ordered Cs₂.₅K₀.₅Bi [P6̄m2], neutral potassium antisite on the cesium site (next to 3 Bi and 6 Cs), 32-atom supercell, elemental reference states
functional: PET-OMAD-S (machine-learned potential)
formation energy: -0.08 eV

Zn₄Rh₂GeSi(112̄0) slab [P6̄m2], 4.1 Å thick film
functional: optB88-vdW
density of states within about 0.2 eV of the Fermi energy: 0.643 states/eV per atom

GaAgSc₂ [Fm3̄m], lead dopant on a gallium site, site fraction 1/8
functional: PET-OMAD-S (machine-learned potential)
energy of substitution: 0.31 eV

Mn4RhCo3 [I4/mmm]
functional: PBEsol
formation energy from the elements: 0.02 eV/atom

GaAgAu₅ [P4/mmm]
functional: r2SCAN
lattice constant a: 4.170 Å
lattice parameter c: 7.246 Å

ordered Ga₀.₇Al₀.₃ [C2/m]
functional: PET-OMAD-S (machine-learned potential)
remark: doubtful: it relaxed to a cell whose proportions differ from the given one's by over 8%
bulk modulus K: 61 GPa

double perovskite ReCoBa₂O₆
functional: WC
remark: not the ground state
largest atomic spin magnetic moment: 2.186 μB

PtCo₂Hf₅ [Fmmm], silver dopant on a platinum site, site fraction 1/4
functional: HSE12s
density of states within about 0.4 eV of the Fermi energy: 0.694 states/eV per atom

Bi₃In₃Se₈ [R3̄m]
functional: LDA
density of states within about 0.4 eV of the Fermi energy: 0.232 states/eV per atom

PtZr₆Sb₂ [P31m], gallium dopant on an antimony site, site fraction 1/12
functional: r2SCAN
lattice constant a: 7.842 Å
lattice parameter c: 3.700 Å
average distance from the dopant site to its 9 nearest neighbors: 2.960 Å
volume change per atom: -0.491 %

Ga2O3 [Pbcn], (010) surface, 10.0 Å film
functional: r²SCAN+D3(BJ)-ATM
surface energy per unit area: 1.92 J/m2

PtTa₃ [Pm3̄n]
functional: EAM (force field)
bulk modulus K: 177 GPa